First-principles data

Task: estimate the HSE result for Cd3 S2 Se4 Te2 Zn5 (Cm).
Answer: calculated bandgap energy 1.4 eV

Q: What does MS-PBEl give for gold on the rhodium site in Al3 Mg2 Rh1 (R-3m) (1/4 substitution) (remark: doubtful)?
A: The electronic DOS in a window of about ±0.4 eV centered on the Fermi energy is 0.340 states/eV per atom.

Task: estimate the BEEF-vdW result for Co1 Ge1 V1 (100) (Pnma) (thickness t = 6.0 Å).
Answer: calculated bandgap energy 0.0 eV

Q: What does SG4 give for Cl1 F2 Ge1 Rb1 (010) (P2_1/m) (thickness t = 9.0 Å)?
A: The E_vac − E_CBM is 2.1 eV.

Q: What does r²SCAN give for a neutral vacant copper site (14-fold site) in Cu6 Ge2 Y1 (P4/mmm) (36-atom simulation cell)?
A: The electronic DOS in a window of about ±0.4 eV centered on the Fermi energy is 0.322 states/eV per atom.

Q: What does MACE-MPA-0 (machine-learned potential) give for Ag2 Ba1 Fe1 O8 V2 (P-3m1)?
A: The ω_max(Γ) of the simulation cell is 830.2 1/cm.

Task: estimate the HSE result for the (11-20) surface of Bi2Sb2Te3 (R-3m) (6.6 Å film) (remark: doubtful: it includes the strain energy of another functional's geometry).
Answer: E_surf 0.4 J/m2

Task: estimate the r²SCAN result for a neutral vacant silicon site (site 1 of 3) in Al1 Ni3 Si4 Y2 (P-4m2) (30-atom simulation cell).
Answer: mean outward NN displacement Δr around the defect -0.085 Å and maximum atomic displacement in the host lattice 0.093 Å

Q: What does HSEsol give for a neutral B interstitial in ScZnGa5 (P4/mmm) (28-atom cell)?
A: The electronic DOS in a window of about ±0.4 eV centered on the Fermi energy is 0.296 states/eV per atom.

Task: estimate the r²SCAN result for zirconium on the vanadium site (site 1 of 2) in monoclinic InVO4 (C2/m) (1/4 substitution) (remark: doubtful: it relaxed to a cell whose proportions differ from the given one's by over 8%).
Answer: net μ_spin per cell 1 Bohr magnetons and highest spin magnetic moment among all atomic sites 0.454 Bohr magnetons

Q: What does r²SCAN give for Ir substituting for Mg in MgCu2SiS4 (Pmn21) (1 in 4)?
A: The substitution energy is 4.7 eV.

Task: estimate the PET-OMat-S (machine-learned potential) result for Fe1 Ir4 Ru4 (101) (I4/mmm) (thickness t = 6.8 Å).
Answer: E_surf 3.0 J/m2

Q: What does PET-OMAD-S (machine-learned potential) give for a neutral Cu vacancy (6-fold site) in Ag7Cu3 (R-3m) (40-atom cell, Cu-rich)?
A: The ΔE_f is 1.2 eV.

Task: estimate the GGA-PBEsol result for a neutral Ga vacancy (next to 2 Fe and 9 Ga) in MnFeGa12 (Amm2) (28-atom cell).
Answer: electronic DOS in a window of about ±0.4 eV centered on the Fermi energy 0.396 states/eV per atom

Q: What does r²SCAN give for calcium on the hafnium site (13-fold site) in Hf5 Te4 (I4/m) (1/15 substitution)?
A: The substitution energy is -0.1 eV.

Q: What does GGA-PBEsol give for Ag1 Pd1 Zr1 (110) (I4mm) (thickness t = 9.8 Å)?
A: The electronic DOS in a window of about ±0.2 eV centered on the Fermi energy is 0.613 states/eV per atom.

Q: What does GGA-PBEsol give for the (001) surface of CuZn2P2O8 (P-1) (18.4 Å film)?
A: The E_surf is 0.3 J/m2.

Q: What does r²SCAN give for the (100) surface of Mg6AuGa (I4/mmm) (9.8 Å film)?
A: The E_vac − E_F is 3.8 eV.

Q: What does SevenNet-l3i5 (machine-learned potential) give for Au1 Si2 Sr1 Zn1 (I-4m2)?
A: The volume per atom is 20 Å^3/atom.

Task: estimate the SevenNet-0 (machine-learned potential) result for gallium on the zinc site in Be1 Te4 Zn3 (P-43m) (1/12 substitution).
Answer: substitution energy 0.1 eV

Q: What does HSE give for Nb3 Pd2 (101) (I4/mmm) (thickness t = 5.5 Å)?
A: The electronic DOS in a window of about ±0.2 eV centered on the Fermi energy is 0.654 states/eV per atom.

Task: estimate the r²SCAN result for Cr2 Ga1 S8 Ti2 (Imm2).
Answer: electronic DOS in a window of about ±0.4 eV centered on the Fermi energy 0.117 states/eV per atom, DOS spin polarization near E_F 61.11 % and highest spin magnetic moment among all atomic sites 2.800 Bohr magnetons

Q: What does r²SCAN+D3(BJ) give for a neutral vacant chlorine site in Cl6 Li2 Te1 (P-31m) (27-atom simulation cell)?
A: The net μ_spin per cell is 1 Bohr magnetons and the highest spin magnetic moment among all atomic sites is 0.365 Bohr magnetons.

Q: What does SevenNet-0 (machine-learned potential) give for fluorine on the sulfur site (next to 2 Hf) in Hf1 S4 Sr2 (Pbam) (1/16 substitution)?
A: The substitution energy is -1.9 eV.